Calculated properties

[RPBE ΔSCF on r2SCAN+rVV10 geometries] (2×2) phase of fcc-site O on Ir(111) at 1/4 ML coverage, C atom (bonded to 3 H and N; C-N 1.45 Å; one of 4 alike) of intact adsorbed ZrCp(NMe2)3, 0.98 nm⁻² coverage (remark: not checked against measurements; the hole is probably overscreened in this small cell; a charge-transfer final state, so the main line may lie higher): C 1s binding energy plus the adsorbate-free surface's work function, minus the 1s binding energy of C bonded to 3 H and N in gas-phase ZrCp(NMe2)3 = 0.18 eV
[PBEsol ΔSCF on r2SCAN+rVV10 geometries] clean (-111) face of HfO2 in the monoclinic phase, C atom (in C3H5O2; bonded to 3 H and C) of reacted EtCOOH (split into C3H5O2 (on Hf) and H (on O)), 0.76 nm⁻² coverage (remark: not checked against measurements; other products may be lower): core-level C 1s binding-energy shift relative to C bonded to 3 H and C in gaseous EtCOOH = -0.79 eV
[PBEsol ΔSCF on r2SCAN+rVV10 geometries] α-cristobalite SiO2(101) with 4.9 single silanols per nm², C atom (in C3H9O4Si; bonded to 2 H, O and C) of the adsorbed product of the step O-SiHMe(OEt)* + O3 → O-SiH(OEt)(OOOMe)* (earlier: SiHMe(OEt)2 binds at O-H and loses OEt as EtOH), coverage 0.61 per nm² (remark: not checked against measurements; the product may have lower forms): core-level C 1s binding-energy shift (relative to C bonded to 2 H, O and C in gaseous SiHMe(OEt)2) = 0.12 eV
[r2SCAN ΔSCF on r2SCAN+rVV10 geometries] amorphous Al2O3 with a surface OH density of 7.2 nm⁻², C atom (in a molecule with no bond to the surface; bonded to 3 C and Ru; one of 3 alike) of intact adsorbed (2,4-dimethylpentadienyl)(ethylcyclopentadienyl)ruthenium, 0.90 nm⁻² coverage (remark: not checked against measurements; one small patch, and a learned potential made the glass; the surface is metastable, as it has a lower form): core-level C 1s binding-energy shift (relative to C bonded to 3 C and Ru in gaseous Ru(EtCp)(dmpd), a mean over 3 such atoms) = -0.30 eV, initial-state part of the C 1s shift (relative to C bonded to 3 C and Ru in gaseous Ru(EtCp)(dmpd), a mean over 3 such atoms) = 0.41 eV, final-state (screening) part of the C 1s shift (relative to C bonded to 3 C and Ru in gaseous Ru(EtCp)(dmpd), a mean over 3 such atoms) = -0.71 eV
[r2SCAN ΔSCF on r2SCAN+rVV10 geometries] hydroxylated (001) surface of anatase TiO2 with 4.7 terminal OH groups per nm², C atom (in C9H24N3Ti; bonded to 2 H, N and C; one of 3 alike) of the adsorbed product of the step O-H* + Ti(NEtMe)4 → O-Ti(NEtMe)3* + HNEtMe, 0.78 nm⁻² coverage (remark: not checked against measurements; the real surface's full reconstruction is left out; the product may have lower forms): core-level C 1s binding-energy shift (relative to C bonded to 2 H, N and C in gaseous Ti(NEtMe)4) = -0.13 eV, initial-state part of the C 1s shift (relative to C bonded to 2 H, N and C in gaseous Ti(NEtMe)4) = 0.79 eV, final-state (screening) part of the C 1s shift (relative to C bonded to 2 H, N and C in gaseous Ti(NEtMe)4) = -0.92 eV
[HSE06 ΔSCF on r2SCAN+rVV10 geometries] hydroxylated rutile SnO2(110) with surface densities of 4.7 terminal and 4.7 bridging OH per nm², C atom (in C2H5Ga; bonded to 2 H, C and Ga) of the adsorbed product of the step O-H* + O-GaEt2* → (O)2GaEt* + C2H6 (earlier: GaEt3 binds at O-H and loses Et as C2H6), 0.78 nm⁻² coverage (remark: not checked against measurements; the product may have lower forms): C 1s binding energy shift referenced to C bonded to 2 H, C and Ga in gaseous triethylgallium = -0.38 eV
[PBEsol ΔSCF on r2SCAN+rVV10 geometries] clean Mo(110), C atom (bonded to 3 H and N; one of 2 alike) of intact adsorbed SiH3(NMe2), 0.89 nm⁻² coverage (remark: not checked against measurements; at best metastable, as a reacted form is lower): core-level C 1s binding-energy shift (relative to C bonded to 3 H and N in gaseous SiH3(NMe2), after adding the adsorbate-free surface's work function) = -1.38 eV
[HSE06 ΔSCF on r2SCAN+rVV10 geometries] hydroxylated hexagonal La2O3(0001), with 10.0 OH per nm², C atom (in C4H12N2Ti; bonded to 3 H and N; one of 4 alike) of the adsorbed product of the step O-H* + O-Ti(NMe2)3* → (O)2Ti(NMe2)2* + HNMe2 (earlier: Ti(NMe2)4 binds at O-H and loses NMe2 as HNMe2), coverage 0.83 per nm² (remark: not checked against measurements; one of several forms of this termination; the surface is metastable, as it has a lower form; the product may have lower forms; a little less sure, as it converged slowly): ΔBE(C 1s) referenced to C with 3 H neighbors and one N neighbor in gaseous Ti(NMe2)4, 8-atom average = -1.04 eV
[r2SCAN ΔSCF on r2SCAN+rVV10 geometries] amorphous InGaZnO4 with a surface OH density of 6.9 nm⁻², C atom (bonded to 3 H and N; one of 2 alike) of intact adsorbed (3-dimethylaminopropyl)dimethylindium, 0.86 nm⁻² coverage (remark: not checked against measurements; one small patch, and a learned potential made the glass; the surface is metastable, as it has a lower form; partly dissociated, with a bond stretched by over 18%; a bond of the surface opens): core-level C 1s binding-energy shift (relative to C bonded to 3 H and N in gaseous InMe2(dmp)) = -1.23 eV, initial-state part of the C 1s shift (relative to C bonded to 3 H and N in gaseous InMe2(dmp)) = -0.11 eV, final-state (screening) part of the C 1s shift (relative to C bonded to 3 H and N in gaseous InMe2(dmp)) = -1.12 eV
[HSE06 ΔSCF on r2SCAN+rVV10 geometries] hydroxylated monoclinic ZrO2(001), with 7.5 bridging OH per nm², C atom (in C6H18HfN3; bonded to 3 H and N; one of 6 alike) of the adsorbed product of the step O-H* + Hf(NMe2)4 → O-Hf(NMe2)3* + HNMe2, coverage 0.93 per nm² (remark: not checked against measurements; the product may have lower forms): core-level shift of C 1s, referenced to C bonded to 3 H and N in isolated Hf(NMe2)4, mean of 8 such atoms = -0.59 eV
[HSE06 ΔSCF on r2SCAN+rVV10 geometries] bare Si(100), with buckled dimers (p(2×2)), C atom (in C9H17HfN2; bonded to H, 2 C and Hf; one of 5 alike) of the adsorbed product of the step HfCp(NMe2)3 → Hf(C5H5)(NMe2)2* + NMe2*, coverage 0.85 per nm² (remark: not checked against measurements; the product may have lower forms): C 1s BE shift from gas-phase CpHf(NMe2)3 (reference atom: C bonded to H, 2 C and Hf) = 0.19 eV
[HSE06 ΔSCF on r2SCAN+rVV10 geometries] unpassivated germanium (100) in the p(2×2) tilted-dimer structure, C atom (bonded to 2 H and C, and to Ge of the surface; one of 2 alike) of intact adsorbed C2H4, 0.78 nm⁻² coverage (remark: not checked against measurements): C 1s CLS vs. the C site with 2 H and one C as bonded neighbors in gas-phase C2H4 = -2.31 eV